First-principles data

According to r2SCAN, CsTlRhF6 (P312) has a Cs 5p PDOS per atom integrated over occupied states of 6.0, a barycentre of the filled part of the Cs 5p band referenced to the valence band edge Ev of -6.52 eV, a Tl 6s PDOS per atom integrated over occupied states of 1.8, a barycentre of the filled part of the Tl 6s band referenced to the valence band edge Ev of -2.76 eV, a Tl 6p PDOS per atom integrated over occupied states of 0.4 and a barycentre of the filled part of the Tl 6p band referenced to the valence band edge Ev of -4.16 eV.
At the r²SCAN+rVV10 level, LaPTe (Pnma) shows a Te 5s PDOS per atom integrated over occupied states of 1.7, a barycentre of the filled part of the Te 5s band referenced to the valence band edge Ev of -10.26 eV, a Te 5p PDOS per atom integrated over occupied states of 4.5 and a barycentre of the filled part of the Te 5p band referenced to the valence band edge Ev of -1.91 eV.
At the r2SCAN level, GaPt6Zn5 (Immm) shows a Ga 4p PDOS per atom integrated over occupied states of 2.6 and a barycentre of the filled part of the Ga 4p band referenced to the Fermi energy of -4.97 eV.
According to r2SCAN, BaCe2O6Sr (P21/m) has an O 2p PDOS per atom integrated over occupied states of 4.9 and a barycentre of the filled part of the O 2p band referenced to the valence band edge Ev of -1.31 eV.
At the r2SCAN level, BLa2Pd6Sb (R-3m) shows a B 2p PDOS per atom integrated over occupied states of 2.5, a barycentre of the filled part of the B 2p band referenced to the Fermi energy of -4.50 eV, a Sb 5s PDOS per atom integrated over occupied states of 1.5, a barycentre of the filled part of the Sb 5s band referenced to the Fermi energy of -10.22 eV, a Sb 5p PDOS per atom integrated over occupied states of 3.6 and a barycentre of the filled part of the Sb 5p band referenced to the Fermi energy of -3.37 eV.
According to r2SCAN, Ca2In2La2N (I41/amd) has a La 5d PDOS per atom integrated over occupied states of 2.0, a barycentre of the filled part of the La 5d band referenced to the Fermi energy of -2.08 eV, a La 4f PDOS per atom integrated over occupied states of 0.2, a barycentre of the filled part of the La 4f band referenced to the Fermi energy of -2.19 eV, an In 5s PDOS per atom integrated over occupied states of 1.3 and a barycentre of the filled part of the In 5s band referenced to the Fermi energy of -5.60 eV.
At the r²SCAN+rVV10 level, Br7Cd3Rb (C2/m) shows a Rb 4p PDOS per atom integrated over occupied states of 6.0, a barycentre of the filled part of the Rb 4p band referenced to the valence band edge Ev of -9.33 eV, a Cd 4d PDOS per atom integrated over occupied states of 10, a barycentre of the filled part of the Cd 4d band referenced to the valence band edge Ev of -7.38 eV, a Br 4p PDOS per atom integrated over occupied states of 5.6 and a barycentre of the filled part of the Br 4p band referenced to the valence band edge Ev of -1.55 eV.
According to r²SCAN+U+rVV10, Br8Tl3W (Cmc21) has a Tl 6s PDOS per atom integrated over occupied states of 1.9, a barycentre of the filled part of the Tl 6s band referenced to the valence band edge Ev of -4.05 eV, a Tl 6p PDOS per atom integrated over occupied states of 0.9, a W 5d PDOS per atom integrated over occupied states of 4.4, a Br 4p PDOS per atom integrated over occupied states of 5.3 and a barycentre of the filled part of the Br 4p band referenced to the valence band edge Ev of -2.42 eV.
According to r²SCAN+rVV10, C18H24N2O4 (P-1) has a C 2p PDOS per atom integrated over occupied states of 2.8, a barycentre of the filled part of the C 2p band referenced to the valence band edge Ev of -4.16 eV, a H 1s PDOS per atom integrated over occupied states of 0.7, a barycentre of the filled part of the H 1s band referenced to the valence band edge Ev of -4.69 eV, an O 2p PDOS per atom integrated over occupied states of 4.7 and a barycentre of the filled part of the O 2p band referenced to the valence band edge Ev of -3.05 eV.
At the r²SCAN+rVV10 level, Ba2GaOSr (P4/mmm) shows a Ba 5p PDOS per atom integrated over occupied states of 5.9, a barycentre of the filled part of the Ba 5p band referenced to the Fermi energy of -13.96 eV, a Ga 4s PDOS per atom integrated over occupied states of 1.7, a barycentre of the filled part of the Ga 4s band referenced to the Fermi energy of -5.27 eV, a Ga 4p PDOS per atom integrated over occupied states of 3.3 and a barycentre of the filled part of the Ga 4p band referenced to the Fermi energy of -0.72 eV.
According to r2SCAN, Cs3O6PmSb2 (P-3m1) has a Cs 5p PDOS per atom integrated over occupied states of 5.9, a barycentre of the filled part of the Cs 5p band referenced to the valence band edge Ev of -7.36 eV, a Pm 5d PDOS per atom integrated over occupied states of 1.3, a barycentre of the filled part of the Pm 5d band referenced to the valence band edge Ev of -2.83 eV, a Sb 5s PDOS per atom integrated over occupied states of 1.3 and a barycentre of the filled part of the Sb 5s band referenced to the valence band edge Ev of -6.40 eV.
At the r²SCAN+rVV10 level, Rb2PtPo2 (Immm) shows a Rb 4p PDOS per atom integrated over occupied states of 6.0, a barycentre of the filled part of the Rb 4p band referenced to the valence band edge Ev of -11.62 eV, a Pt 5d PDOS per atom integrated over occupied states of 9.1, a barycentre of the filled part of the Pt 5d band referenced to the valence band edge Ev of -2.21 eV, a Po 6p PDOS per atom integrated over occupied states of 4.7 and a barycentre of the filled part of the Po 6p band referenced to the valence band edge Ev of -2.01 eV.
According to r2SCAN, Ac2CaH8 (Immm) has an Ac 6d PDOS per atom integrated over occupied states of 2.0, a barycentre of the filled part of the Ac 6d band referenced to the valence band edge Ev of -2.60 eV, an Ac 5f PDOS per atom integrated over occupied states of 0.5, a barycentre of the filled part of the Ac 5f band referenced to the valence band edge Ev of -1.76 eV, a H 1s PDOS per atom integrated over occupied states of 1.2 and a barycentre of the filled part of the H 1s band referenced to the valence band edge Ev of -2.33 eV.
At the r2SCAN level, AlGa2Rh (Cmcm) shows a Rh 4d PDOS per atom integrated over occupied states of 8.4, a barycentre of the filled part of the Rh 4d band referenced to the Fermi energy of -3.24 eV, a Ga 4s PDOS per atom integrated over occupied states of 1.0, a barycentre of the filled part of the Ga 4s band referenced to the Fermi energy of -6.88 eV, a Ga 4p PDOS per atom integrated over occupied states of 2.1 and a barycentre of the filled part of the Ga 4p band referenced to the Fermi energy of -4.26 eV.
According to r²SCAN+U, CaO6V2Y (P21) has an Y 4d PDOS per atom integrated over occupied states of 1.2, a barycentre of the filled part of the Y 4d band referenced to the valence band edge Ev of -4.74 eV, a V 3d PDOS per atom integrated over occupied states of 3.0, a barycentre of the filled part of the V 3d band referenced to the valence band edge Ev of -3.33 eV, an O 2p PDOS per atom integrated over occupied states of 5.0 and a barycentre of the filled part of the O 2p band referenced to the valence band edge Ev of -4.19 eV.
According to r²SCAN+rVV10, Cd2Cs2PbTe4 (C2/m) has a Cs 5p PDOS per atom integrated over occupied states of 6.0, a barycentre of the filled part of the Cs 5p band referenced to the valence band edge Ev of -8.72 eV, a Pb 6s PDOS per atom integrated over occupied states of 2.0, a barycentre of the filled part of the Pb 6s band referenced to the valence band edge Ev of -7.22 eV, a Pb 6p PDOS per atom integrated over occupied states of 1.8 and a Cd 4d PDOS per atom integrated over occupied states of 10.